Simulation summary

At the RPBE level, nickel monoaluminide in Pm-3m (in tension along [111], other stresses relaxed) shows a tensile stress (true) at 1% extension of 2.51 GPa, a tensile stress (true) at 2.5% extension of 5.83 GPa, a tensile stress (true) at 5% extension of 10.4 GPa, a tensile stress (true) at 7.5% extension of 14.0 GPa, a tensile stress (true) at 10% extension of 16.5 GPa and a tensile stress (true) at 12.5% extension of 18.2 GPa.

According to DFT (PBEsol), elemental silicon in Fd-3m (under a constant hydrostatic tension of 2 GPa, in tension along [100], other stresses relaxed, stress and strain counted from the hydrostatic state) has a tensile stress (true) at 1% extension of 1.19 GPa, a tensile stress (true) at 2.5% extension of 3.06 GPa, a tensile stress (true) at 5% extension of 6.23 GPa, a tensile stress (true) at 7.5% extension of 9.44 GPa, a tensile stress (true) at 10% extension of 12.6 GPa and a tensile stress (true) at 12.5% extension of 15.7 GPa.

According to DFT (PBEsol), elemental tantalum in Im-3m (under a constant hydrostatic pressure of 4 GPa, in tension along [100], other stresses relaxed, stress and strain counted from the hydrostatic state) has a tensile stress (true) at 15% extension of 15.9 GPa, a tensile stress (true) at 16.6% extension of 16.2 GPa, a tensile stress (true) at 17.5% extension of 16.1 GPa, a tensile stress (true) at 18.8% extension of 15.6 GPa and a tensile stress (true) at 20% extension of 14.6 GPa.

According to r2SCAN meta-GGA, ordered Si-for-Al substitution (1 per 8 Al sites) in aluminium nitride in P6$_3$mc (wurtzite structure, neutral Al7SiN8 cell of symmetry P3m1, in tension along [0001], other stresses relaxed) (remark: run without spin, though a magnetic state lies lower at the highest stress) has a tensile stress (true) at 1% extension of 3.07 GPa, a tensile stress (true) at 2.5% extension of 7.96 GPa, a tensile stress (true) at 5% extension of 16.3 GPa, a tensile stress (true) at 7.5% extension of 24.1 GPa, a tensile stress (true) at 10% extension of 30.4 GPa and a tensile stress (true) at 12.5% extension of 31.8 GPa.